Computed values

We ran WC on the (100) surface of LuAu3 (Pmmn) (9.8 Å film) (remark: doubtful) and found that its density of states N(E) averaged over approximately E$_{F}$ ± 0.2 eV is 0.366 states/eV per atom.

When a (001)-oriented surface of BaSe$_{2}$Zn (Pnma) (thickness t = 22.8 Å) is calculated with PET-MAD-S 1.6 (machine-learned potential), the E$_{surf}$ is 0.6 J/m².

When lead on the gold site in AuRbSe (Cmcm) (on 1 of 8 sublattice sites) is calculated with LDA, the total spin magnetic moment of the cell is 1 μB and the max. atomic spin moment m$_{s}$ is 0.494 μB.

We ran HSE on a (101)-oriented surface of Cu$_{4}$YZn$_{2}$ (I4/mmm) (thickness t = 7.8 Å) and found that its electron work function is 4.5 eV.